Simulation summary

optPBE-vdW gives oxygen-site nitrogen (N(O)) (site 1 of 2) in cubic Ba₂Ir₃O₉ (I23, #197) (sublattice concentration 1/18) (remark: doubtful: it includes the strain energy of another functional's geometry) a substitution energy of 3.02 eV.

SCAN predicts that selenium-site antimony (Sb(Se)) (next to 1 Ag, 2 Al and 1 Sn) in orthorhombic AgAlSe₄Sn (Imma, #74) (sublattice concentration 1/16) (remark: doubtful: it includes the strain energy of another functional's geometry) has a substitution energy of 1.97 eV.

SevenNet-l3i5 (machine-learned potential) predicts that platinum-site cobalt (Co(Pt)) in tetragonal AlGaPt₂Sr (I4̄m2, #119) (sublattice concentration 1/10) has a substitution energy of 1.85 eV.

PET-OMat-S (machine-learned potential) gives Cd substituting for Al in cubic Laves phase LaAl2 (Fd-3m) (1 in 32) a substitution energy of 0.33 eV.

vdW-DF gives germanium-site arsenic (As(Ge)) in rhombohedral GeI₂La₂ (R3̄m, #166) (sublattice concentration 1/7) (remark: doubtful: it includes the strain energy of another functional's geometry) a substitution energy of -1.55 eV.

PET-OMAD-S (machine-learned potential) predicts that Y substituting for Zr in C15 ZrCr2 (Fd-3m) (1 in 8) has a substitution energy of 1.28 eV.

vdW-DF predicts that tellurium-site sulfur (S(Te)) (site 3 of 4) in trigonal Cd₂SeTe₂Zn (P3m1, #156) (sublattice concentration 1/16) (remark: doubtful: it includes the strain energy of another functional's geometry) has a substitution energy of -0.97 eV.

MACE-MPA-0 (machine-learned potential) predicts that vanadium-site manganese (Mn(V)) in L12 Pt₃V (sublattice concentration 1/8) has a substitution energy of -0.05 eV.

hybrid DFT (HSE06) gives mercury-site lithium (Li(Hg)) (site 2 of 2) in tetragonal GeHg₂Se₄ (I4̄, #82) (sublattice concentration 1/10) a substitution energy of -0.40 eV.

DFT (LDA) predicts that nitrogen-site phosphorus (P(N)) (site 3 of 3) in monoclinic AsGa₂N (Pm, #6) (sublattice concentration 1/6) (remark: doubtful: it includes the strain energy of another functional's geometry) has a substitution energy of -0.16 eV.

DFT (PBEsol) gives Se substituting for S in CaSO4 (P6422) (1 in 6) a substitution energy of 3.58 eV.

DFT (PBEsol) gives Ga substituting for Si in CaPdAlSi2 (I-4m2) (1 in 18) a substitution energy of 0.03 eV.

AM05 predicts that Nb substituting for V in VIr2Co (P4/mmm) (1 in 8) (remark: doubtful: it includes the strain energy of another functional's geometry) has a substitution energy of -0.12 eV.

DFT (PBEsol) gives gold-site nickel (Ni(Au)) in tetragonal AuMg₂Sn (P4/mmm, #123) (sublattice concentration 1/8) a substitution energy of 1.09 eV.

WC predicts that sulfur-site phosphorus (P(S)) (site 5 of 6) in trigonal Cd₃HgS₆Zn₂ (P3m1, #156) (sublattice concentration 1/18) (remark: doubtful: it includes the strain energy of another functional's geometry) has a substitution energy of 2.13 eV.

PET-OMat-S (machine-learned potential) predicts that arsenic-site germanium (Ge(As)) in monoclinic AlAs₂In₄P₃ (Cm, #8) (sublattice concentration 1/6) has a substitution energy of 1.25 eV.

r²SCAN+rVV10 predicts that magnesium-site platinum (Pt(Mg)) (3-fold site) in hexagonal BMg₃N₃ (P6₃/mmc, #194) (sublattice concentration 1/24) has a substitution energy of 4.27 eV.

hybrid DFT (HSE06) gives niobium-site tungsten (W(Nb)) in tetragonal Ir₂MgNb₂ (P4/mbm, #127) (sublattice concentration 1/12) a substitution energy of 1.13 eV.

DFT (PBEsol) predicts that Mo substituting for Ta in Ta2Si (I4/mcm) (1 in 16) has a substitution energy of 0.41 eV.

SCAN+rVV10 predicts that nitrogen-site antimony (Sb(N)) (site 3 of 3) in orthorhombic Ga₂In₃N₅ (Imm2, #44) (sublattice concentration 1/15) (remark: doubtful: it includes the strain energy of another functional's geometry) has a substitution energy of 3.86 eV.

DFT (PBEsol) gives aluminum-site zinc (Zn(Al)) in tetragonal Ag₂AlGaSe₄ (I4̄, #82) (sublattice concentration 1/4) a substitution energy of 1.33 eV.

SG4 predicts that tantalum-site hafnium (Hf(Ta)) (site 3 of 3) in tetragonal MoTa₅W₄ (P4/mmm, #123) (sublattice concentration 1/20) (remark: doubtful: it includes the strain energy of another functional's geometry) has a substitution energy of 0.57 eV.

DFT (PBEsol) gives germanium-site indium (In(Ge)) in tetragonal GeNi₅Si (P4/mmm, #123) (sublattice concentration 1/4) a substitution energy of 1.08 eV.

MACE-MPA-0 (machine-learned potential) predicts that Al substituting for Ga in ZrNbGa (I4/mmm) (1 in 10) has a substitution energy of 0.45 eV.